Computed values

OH-terminated amorphous SiO2 (4.1 OH nm⁻²), etch step (*O)2Si(OH)2 + H2O(g) → (*O)Si(OH)3 + *OH (H2O breaking the Si-O back bond, with a neighbouring group of the surface as the proton's relay; once the site has reacted with 1 H2O), at the Si that starts bonded to O at 1.61, O at 1.63, O at 1.63 and O at 1.63 Å, whose 1.63 Å bond breaks, 1.45 nm² cell by transition-state theory on HSE06-D3(BJ)//r2SCAN+rVV10 (remark: r2SCAN+rVV10 missed its lab check on barriers; one patch of a glass that a learned potential made; one site of one small amorphous model; the surface is metastable, as it has a lower form) -> decadic logarithm of the barrier-crossing frequency per vacant site in s⁻¹ from the gas at 1 Torr and 250 °C -10.8, decadic logarithm of the barrier-crossing frequency per vacant site in s⁻¹ from the gas at 1 Torr and 600 °C -6.0, log10 of the rate constant in s⁻¹ for reaction from the adsorbed state at 25 °C -19.8, log10 of the rate constant in s⁻¹ for reaction from the adsorbed state at 250 °C -6.4, log10 of the rate constant in s⁻¹ for reaction from the adsorbed state at 600 °C 0.6
otherwise H-passivated Si(001)-2×1 surface, reaction GeH4(g) → GeH3* + H* (dissociative adsorption; GeH3 goes to the Ge atom and H to the Si atom) at the two atoms of one dimer (bare Si and bare Ge), 2.36 nm² cell by transition-state theory on r2SCAN+rVV10 (remark: this method missed its lab check on barriers) -> log10 of the number of barrier crossings per second per free site from the gas at 1 Torr, 400 °C 2.6, log10 of the number of barrier crossings per second per free site from the gas at 1 Torr, 600 °C 2.7, log10 of the number of barrier crossings per second per free site from the gas at 1 Torr, 800 °C 2.9, log10 of the number of barrier crossings per second per free site from the gas at 1 Torr, 1000 °C 3.0, log10 of the rate constant in s⁻¹ from the adsorbed state at 400 °C 9.6, log10 of the rate constant in s⁻¹ from the adsorbed state at 600 °C 10.2
Si(110), with one H on each top Si atom, etch step (*Si)(*SiH)2SiCl + HCl(g) → (*SiH)2SiCl2 + *SiH (HCl breaking the Si-Si back bond), 1.25 nm² cell by transition-state theory on r2SCAN+rVV10 (remark: this method missed its lab check on barriers) -> decadic logarithm of the barrier-crossing frequency per vacant site in s⁻¹ from the gas at 1 Torr and 25 °C -31.8, decadic logarithm of the barrier-crossing frequency per vacant site in s⁻¹ from the gas at 1 Torr and 250 °C -16.6, decadic logarithm of the barrier-crossing frequency per vacant site in s⁻¹ from the gas at 1 Torr and 600 °C -8.4, log10 of the rate constant in s⁻¹ for reaction from the adsorbed state at 25 °C -25.4, log10 of the rate constant in s⁻¹ for reaction from the adsorbed state at 250 °C -9.2